Calculated properties

We ran vdW-DF3-opt2 on VCo$_{3}$Si$_{4}$ in R3 and found that its calculated E$_{gap}$ is 0.00 eV. We ran HSE06+D3(BJ) on CuAgAl2C2O2Cl8 in P1 and found that its calculated E$_{gap}$ is 5.44 eV.